Calculated properties

Calculations on Ba3AuN (space group P21/m) with r2SCAN+rVV10 yield an interband ε2 (0.5 eV) of 34, an interband ε2 (0.75 eV) of 19, an interband ε2 (1 eV) of 11, an interband ε2 (1.25 eV) of 8.8, an interband ε2 (1.5 eV) of 8.0 and an interband ε2 (2 eV) of 7.1.

With r2SCAN+rVV10, we obtain for In1 O1 Sr3 (space group #15) an interband ε2 (0.5 eV) of 30, an interband ε2 (0.75 eV) of 25, an interband ε2 (1 eV) of 21, an interband ε2 (1.25 eV) of 13, an interband ε2 (1.5 eV) of 11 and an interband ε2 (2 eV) of 7.5.

Calculations on Rh1 Si1 Y1 (space group #62) with DFT-r2SCAN yield an interband ε2 (3 eV) of 12 and an interband ε2 (5 eV) of 7.4.

Calculations on Ag1 Au2 In1 (space group #139) with DFT-r2SCAN yield an interband ε2 (0.5 eV) of 54, an interband ε2 (0.75 eV) of 18, an interband ε2 (1 eV) of 7.9, an interband ε2 (1.25 eV) of 7.3, an interband ε2 (1.5 eV) of 13 and an interband ε2 (2 eV) of 11.

Calculations on As2 Bi1 Sc6 Se3 (space group #12) with DFT-r2SCAN yield an interband ε2 (3 eV) of 9.2 and an interband ε2 (5 eV) of 9.2.

With DFT-r2SCAN, we obtain for Ga1 Pd6 Si1 Sr2 (space group #12) an interband ε2 (3 eV) of 10 and an interband ε2 (5 eV) of 3.9.

Calculations on Au2 Cu1 Ge1 Te4 (space group #82) with r2SCAN+rVV10 yield an interband ε2 (3 eV) of 9.6 and an interband ε2 (5 eV) of 8.2.

Calculations on SrPd2SnP (space group P4/nmm) with DFT-r2SCAN yield an interband ε2 (3 eV) of 3.8 and an interband ε2 (5 eV) of 6.5.

With DFT-r2SCAN, we obtain for In1 Mg1 Y1 (space group #189) an interband ε2 (0.5 eV) of 19, an interband ε2 (0.75 eV) of 33, an interband ε2 (1 eV) of 42, an interband ε2 (1.25 eV) of 36, an interband ε2 (1.5 eV) of 37 and an interband ε2 (2 eV) of 24.

With DFT-r2SCAN, we obtain for Al5 Ba1 Pd1 Rh1 (space group #44) an interband ε2 (3 eV) of 8.7 and an interband ε2 (5 eV) of 6.1.

Calculations on Mg3NiPd2In3 (space group P-62m) with DFT-r2SCAN yield an interband ε2 (0.5 eV) of 88, an interband ε2 (0.75 eV) of 54, an interband ε2 (1 eV) of 37, an interband ε2 (1.25 eV) of 31, an interband ε2 (1.5 eV) of 25 and an interband ε2 (2 eV) of 14.

Calculations on Sc5 Se2 (space group #15) with DFT-r2SCAN yield an interband ε2 (0.5 eV) of 54, an interband ε2 (0.75 eV) of 37, an interband ε2 (1 eV) of 26, an interband ε2 (1.25 eV) of 21, an interband ε2 (1.5 eV) of 16 and an interband ε2 (2 eV) of 12.